First-principles data

Formula & Case & Functional & Remark & Decadic logarithm of the rate coefficient in s⁻¹ for reaction out of the adsorbed state at 400 °C \\
\hline
amorphous SiO2 with 4.1 OH per nm² & reaction MoOF4 → MoOF3* + F* at a full inhibitor layer of (dimethylamino)trimethylsilane (bound by SiMe3(NMe2) + H* → SiC3H9* + C2H7N; 2.8 per nm²), less one molecule per cell,, 1.45 nm² cell, gas at 10 Pa & transition-state theory on rev-vdW-DF2//r²SCAN+rVV10 & not checked against measurements; an unconfirmed saddle; one patch of a glass that a learned potential made; the slab has a lower form; with estimated vibrations & 5.6 \\